formula & space group & theory & result \\
\hline
BiGaTe$_2$ & R-3m & r2SCAN+rVV10 & minimum Ga–Te interatomic distance 3.07 Å; minimum Bi–Te interatomic distance 3.16 Å \\
Mg$_2$Pd$_5$Bi & Pbam & DFT-r2SCAN & minimum Mg–Pd interatomic distance 2.66 Å; minimum Pd–Bi interatomic distance 2.76 Å; minimum Pd–Pd interatomic distance 2.82 Å \\
MoNi14Cu & P4/mmm & DFT-r2SCAN & minimum Ni–Ni interatomic distance 2.46 Å; minimum Mo–Ni interatomic distance 2.49 Å; minimum Ni–Cu interatomic distance 2.49 Å \\
KCrP2Se3S4 & C2 & r2SCAN+rVV10 & minimum P–S interatomic distance 2.01 Å; minimum P–Se interatomic distance 2.19 Å; minimum Cr–S interatomic distance 2.43 Å; minimum K–S interatomic distance 3.36 Å \\
RaHgBr4 & I41/amd & r2SCAN+rVV10 & minimum Hg–Br interatomic distance 2.63 Å; minimum Ra–Br interatomic distance 3.34 Å \\
LiY(CN2)2 & Pbcn & DFT-r2SCAN & minimum C–N interatomic distance 1.22 Å; minimum Li–N interatomic distance 2.19 Å; minimum Y–N interatomic distance 2.32 Å \\
TiMoGe$_4$ & C2/m & DFT-r2SCAN & minimum Mo–Ge interatomic distance 2.70 Å; minimum Ge–Ge interatomic distance 2.71 Å; minimum Ti–Ge interatomic distance 2.73 Å \\
LiGeSbTe$_3$ & P3m1 & r2SCAN+rVV10 & minimum Ge–Te interatomic distance 2.88 Å; minimum Li–Te interatomic distance 2.96 Å; minimum Sb–Te interatomic distance 3.05 Å \\
YHf$_3$Ru$_4$ & R-3m & DFT-r2SCAN & minimum Hf–Ru interatomic distance 2.74 Å; minimum Y–Ru interatomic distance 2.86 Å \\
Cs$_3$LaTe$_2$O$_9$ & P6$_3$/mmc & DFT-r2SCAN & minimum Te–O interatomic distance 1.89 Å; minimum La–O interatomic distance 2.43 Å; minimum Cs–O interatomic distance 3.10 Å \\
Sr$_2$CaGe$_2$N$_2$ & P2$_1$/m & DFT-r2SCAN & minimum Ge–N interatomic distance 1.87 Å; minimum Ca–N interatomic distance 2.35 Å; minimum Ge–Ge interatomic distance 2.43 Å; minimum Sr–N interatomic distance 2.49 Å \\
C$_{12}$H$_{18}$CdN$_2$O$_6$ & C2/c & r2SCAN+rVV10 & minimum H–O interatomic distance 1.01 Å; minimum H–C interatomic distance 1.09 Å; minimum C–O interatomic distance 1.25 Å; minimum N–C interatomic distance 1.29 Å; minimum Cd–O interatomic distance 2.21 Å \\
CsRb$_5$H$_6$ & C2/m & r2SCAN+rVV10 & minimum Rb–H interatomic distance 2.91 Å; minimum Cs–H interatomic distance 3.09 Å \\
SmMgGa & P-62m & DFT-r2SCAN & minimum Mg–Ga interatomic distance 2.85 Å; minimum Sm–Ga interatomic distance 3.13 Å \\
ZrPdCu$_4$ & F-43m & DFT-r2SCAN & minimum Cu–Cu interatomic distance 2.41 Å; minimum Pd–Cu interatomic distance 2.84 Å; minimum Zr–Cu interatomic distance 2.85 Å \\
MoCr$_5$Ir$_6$ & Immm & DFT-r2SCAN & minimum Cr–Ir interatomic distance 2.64 Å; minimum Mo–Ir interatomic distance 2.67 Å \\
FrNiBr$_3$ & P6$_3$/mmc & r2SCAN+U+rVV10 & minimum Ni–Br interatomic distance 2.57 Å; minimum Fr–Br interatomic distance 3.78 Å \\
La$_6$MgAg & I4/mmm & DFT-r2SCAN & minimum La–Ag interatomic distance 3.38 Å; minimum La–Mg interatomic distance 3.38 Å; minimum La–La interatomic distance 3.74 Å \\
Nb$_2$Mn$_3$Si & P6$_3$/mmc & DFT-r2SCAN & minimum Mn–Mn interatomic distance 2.40 Å; minimum Mn–Si interatomic distance 2.44 Å; minimum Nb–Mn interatomic distance 2.83 Å \\
BaAuIn4 & Cmcm & DFT-r2SCAN & minimum Au–In interatomic distance 2.77 Å; minimum In–In interatomic distance 3.02 Å; minimum Ba–In interatomic distance 3.37 Å \\
Mg$_{14}$FeAlO$_{16}$ & Pmmm & r2SCAN+U & minimum Al–O interatomic distance 1.82 Å; minimum Mg–O interatomic distance 2.00 Å; minimum Fe–O interatomic distance 2.10 Å \\
IrPdIn$_2$ & P4/mmm & DFT-r2SCAN & minimum Ir–In interatomic distance 2.80 Å; minimum Pd–In interatomic distance 2.85 Å \\
RbLa(CO$_3$)$_2$ & C2/c & DFT-r2SCAN & minimum C–O interatomic distance 1.27 Å; minimum La–O interatomic distance 2.43 Å; minimum Rb–O interatomic distance 2.92 Å \\
ordered CsK$_{0.5}$Li$_{0.5}$Te & Ibam & r2SCAN+rVV10 & minimum Li–Te interatomic distance 2.98 Å; minimum K–Te interatomic distance 3.37 Å; minimum Cs–Te interatomic distance 3.76 Å \\
Y2Ga3Ge2 & C2/m & DFT-r2SCAN & minimum Ge–Ge interatomic distance 2.47 Å; minimum Ga–Ge interatomic distance 2.67 Å; minimum Y–Ge interatomic distance 2.90 Å \\
Ta$_6$PtAl & Pm-3 & DFT-r2SCAN & minimum Ta–Ta interatomic distance 2.57 Å; minimum Ta–Al interatomic distance 2.89 Å; minimum Ta–Pt interatomic distance 2.89 Å \\
Sr$_2$CaSn$_9$ & P4/mmm & DFT-r2SCAN & minimum Ca–Sn interatomic distance 3.35 Å; minimum Sn–Sn interatomic distance 3.35 Å; minimum Sr–Sn interatomic distance 3.40 Å \\
Ni6ZnGa & P4/mmm & DFT-r2SCAN & minimum Ni–Ga interatomic distance 2.50 Å; minimum Ni–Ni interatomic distance 2.50 Å; minimum Ni–Zn interatomic distance 2.50 Å \\
Sc3Zn3N & Fd-3m & DFT-r2SCAN & minimum Sc–N interatomic distance 2.25 Å; minimum Zn–Zn interatomic distance 2.57 Å \\
AgCdInS$_3$ & Cm & r2SCAN+rVV10 & minimum In–S interatomic distance 2.42 Å; minimum Cd–S interatomic distance 2.49 Å; minimum Ag–S interatomic distance 2.53 Å \\
In$_5$Se & P4/mmm & DFT-r2SCAN & minimum In–Se interatomic distance 3.06 Å; minimum In–In interatomic distance 3.29 Å \\
Pa$_3$UO$_8$ & R-3m & DFT-r2SCAN & minimum Pa–O interatomic distance 2.27 Å; minimum U–O interatomic distance 2.40 Å \\